ZrPt$_2$Se$_3$Te$_3$ (Cm), nanosheet, 1 monolayer / rev-vdW-DF2 / enthalpy of formation -0.49 eV per atom
Mg3CdZn2O6 (P3m1), F substituting for O (site 4 of 6), 1 in 18 / DFT-PBE / theoretical widest band gap in the vicinity of the Fermi level 0.383 eV / theoretical ε(lowest unoccupied) − ε(highest occupied) 0.000 eV
θ-Al2Cu (I4/mcm), (100) surface, 9.1 Å film / EAM (force field) / surface energy 1.31 J/m2
dialuminum trisulfide (R$\bar{3}$c), (0001) slab, 10.9 Å slab / optB86b-vdW / EA 5.75 eV
HfZrC (Pmn21), Ti substituting for Hf, 1 in 8 / DFT-PBE / electronic DOS in a window of about ±0.4 eV centered on the Fermi energy 0.655 states/eV per atom
Y$_4$AsPS$_3$ (P$\bar{6}$m2) / optB88-vdW / highest Gamma-point phonon wavenumber of the calculated cell 373.2 cm⁻¹ / enthalpy of mixing ΔH$_{mix}$ from the P$\bar{6}$m2 end members Y$_4$P$_2$S$_3$ and Y$_4$As$_2$S$_3$ 7.675 meV per atom
CdZnS$_2$ (R3m), (11$\bar{2}$0) slab, 3.9 Å slab / DFT (LDA) / ionization potential (IP) 6.27 eV
Ge3Si7 (C2), neutral Si vacancy (site 3 of 4), 30-atom cell, Ge-rich / DFT-r2SCAN / E$_f$ 3.73 eV
TaWS$_2$Se$_2$ (P$\bar{6}$m2), Nb-on-Ta substitution, 1 out of 4 / rev-vdW-DF2 (remark: doubtful: it includes the strain energy of another functional's geometry) / substitutional energy -0.06 eV
germanium-I / GFN1-xTB (tight binding) / incompressibility 70 GPa [experimental value: bulk modulus = 75 GPa (4-coordinated)]
Pt$_3$Se$_4$S$_2$ (R3) / DFT (LDA) / enthalpy of formation -0.46 eV per atom
Mo2Ta2CN3 (P3m1), neutral N vacancy (site 2 of 3), 32-atom cell / DFT-PBE / average outward displacement of the defect's nearest neighbors 0.044 Å / greatest distance moved by any host atom 0.083 Å
Mo$_2$Se$_3$Te, nanosheet / DFT-PBE (remark: doubtful) / ionization potential (IP) 4.99 eV
wurtzite gallium monophosphide (P6$_3$mc), (11$\bar{2}$0) slab, 11.6 Å slab / DFT-PBE / average distance from each atom to its closest neighbor 2.354 Å / vertical distance between the film's topmost and bottommost nuclei 10.05 Å / minimum distance between any two atoms 2.317 Å
Mg$_2$ZnSi$_2$ (P2/c) / DFT-r2SCAN / atomic volume 18.9 A^3/atom
L10 AuAg / LDA (VWN) / electronic DOS in a window of about ±0.2 eV centered on the Fermi energy 0.300 states/eV per atom / average Fermi velocity 12.01 10⁵ m/s
WTiTe$_4$, nanosheet / DFT-r2SCAN (remark: doubtful: it includes the strain energy of another functional's geometry) / enthalpy of formation -0.31 eV per atom
In$_2$GaAlP$_3$As (Cm) / SevenNet-l3i5 (machine-learned potential) / enthalpy of mixing ΔH$_{mix}$ from the R3m end members Ga$_3$AlP$_3$As and In$_3$AlP$_3$As 13.31 meV per atom
Pb$_5$SSe$_4$ (I4/mmm), (110) slab, 12.1 Å slab / DFT-PBEsol / ionization potential (IP) 4.45 eV
CuAl$_6$ (C2/m) / DFT-PBE / electronic DOS in a window of about ±0.4 eV centered on the Fermi energy 0.394 states/eV per atom
gallium(III) antimonide, film, in (110) orientation,, roughly 9 Å in thickness, outermost Sb sites occupied by As / DFT-HSE06 / EA 3.83 eV
AsSbSe$_2$Te (R3m), nanosheet, 3 layers thick / r2SCAN+D3(BJ) / theoretical lowest direct bandgap 0.447 eV
Ge2Se3S (P1) / optB88-vdW (remark: doubtful: it includes the strain energy of another functional's geometry) / enthalpy of mixing ΔH$_{mix}$ from the Fdd2 end members GeSe$_2$ and GeS$_2$ 0.311 meV per atom
GeSi$_9$ (I$\bar{4}$), Bi-on-Ge substitution, 1 out of 4 / DFT-r2SCAN / theoretical widest band gap in the vicinity of the Fermi level 0.637 eV / theoretical ε(lowest unoccupied) − ε(highest occupied) 0.000 eV